First-principles data

Cr2NdB6 in Immm / r2SCAN / D(E_F) 0.33 per eV per atom
Sr3Al2Sn3 in Cmcm / r2SCAN / D(E_F) 0.19 per eV per atom
PtNi2Ag2O6 in C2/m / r2SCAN+U / D(E_F) 0.32 per eV per atom
Sr5Au2In in I4/mcm / r2SCAN / D(E_F) 0.62 per eV per atom
GaCr6ScGe5 in Pm / r2SCAN / D(E_F) 0.30 per eV per atom
RuV2Ti2 in I4/mmm / r2SCAN / D(E_F) 0.65 per eV per atom
Pd8ZnIn2 in C2/m / r2SCAN / D(E_F) 0.35 per eV per atom
ordered Hf0.5Zr0.5 in Pmma / r2SCAN / D(E_F) 0.66 per eV per atom
MgB in Fmmm / r2SCAN / D(E_F) 0.20 per eV per atom
Pd7P in Aea2 / r2SCAN / D(E_F) 0.52 per eV per atom
Bi4Au3PdSr2 in P-4m2 / r2SCAN+rVV10 / D(E_F) 0.30 per eV per atom
NpAu2Rb2Te4 in C2/m / r2SCAN+rVV10 / D(E_F) 0.31 per eV per atom
GaFeNb in Imma / r2SCAN / D(E_F) 0.54 per eV per atom
OsPbCa2O6 in R3 / r2SCAN / D(E_F) 0.38 per eV per atom
Zn3PtNi2La3 in P-62m / r2SCAN / D(E_F) 0.71 per eV per atom
RhCoTiSc in P4mm / r2SCAN / D(E_F) 0.43 per eV per atom
Zn6LaCa5 in Cmmm / r2SCAN / D(E_F) 0.64 per eV per atom
Zn2Au5 in Ibam / r2SCAN / D(E_F) 0.23 per eV per atom
Ga8Eu3 in Immm / r2SCAN / D(E_F) 0.59 per eV per atom
Sn2Co21B6 in Fm-3m / r2SCAN / D(E_F) 0.93 per eV per atom
Ni3Cr2SbP6O24 in R3 / r2SCAN+U / D(E_F) 0.20 per eV per atom
Zn5PdY2 in Cmcm / r2SCAN / D(E_F) 0.43 per eV per atom
GaCuNi2 in Fm-3m / r2SCAN / D(E_F) 0.60 per eV per atom
Pd6Au5Al in Immm / r2SCAN / D(E_F) 0.27 per eV per atom